Simulation summary

According to HSE06, CrGaInScO₆ (space group No. 146) has a K_0 of 208 GPa. At the PET-MAD-S 1.6 (machine-learned potential) level, BaTa2Se3S3 (space group Cm) shows a K_0 of 39 GPa.